Calculated properties

[rVV10] ScPoBr (Pmmn, orthorhombic), neutral polonium on the scandium site, 24-atom cell (remark: doubtful): total magnetization of the cell = 0.333 μ_B, largest atomic spin magnetic moment = 0.102 μ_B
[DFT (r2SCAN)] PdBiAs (P213), (001) surface, 6.3 Å film (remark: doubtful): density of states within about 0.2 eV of the Fermi energy = 0.398 states/eV per atom
[DFT (r2SCAN)] Ti8Ta8C15N (Fmm2, orthorhombic): lattice parameter along the a axis = 8.783 angstrom, lattice parameter b = 8.787 angstrom, c-axis length = 17.60 angstrom
[optB88-vdW] KHg4Bi2As (P4/mmm, tetragonal): density of states within about 0.4 eV of the Fermi energy = 0.428 states/eV per atom
[HISS] NbW5Mo2 (I4/mmm, tetragonal), neutral niobium on the molybdenum site, 32-atom cell: density of states within about 0.4 eV of the Fermi energy = 0.304 states/eV per atom
[DFT-PBEsol] famatinite Cu3SbS4 (I-42m, tetragonal), hafnium-on-antimony substitution, 1 in 4: density of states within about 0.4 eV of the Fermi energy = 0.386 states/eV per atom
[hybrid DFT (HSE06)] MgAuIn, (110) film, about 9 Å thick, with Cu for the outermost Au: density of states within about 0.2 eV of the Fermi energy = 0.304 states/eV per atom
[HISS] (100)-oriented SrTe3 surface (P-421m, tetragonal), 11.6 Å film: E_vac − E_CBM = 4.14 eV
[DFT-PBEsol] Pt2S3Se, Te substituting for S (site 1 of 3) in a sheet, 8.33% Te (remark: doubtful): ionization potential (IP) = 5.80 eV
[DFT-PBEsol] Pb2SnS3 (Imm2), (100) surface, 8.3 Å film: surface energy per unit area = 0.30 J m-2
[DFT (LDA)] (110)-oriented Sc2RuSn surface (P4/mmm, tetragonal), 6.8 Å film (remark: doubtful: it includes the strain energy of another functional's geometry): surface energy per unit area = 1.64 J m-2
[DFT (LDA)] (11-20)-oriented LaZnAsN surface (P63mc, hexagonal), 10.0 Å film (remark: doubtful: it includes the strain energy of another functional's geometry): surface energy per unit area = 0.88 J m-2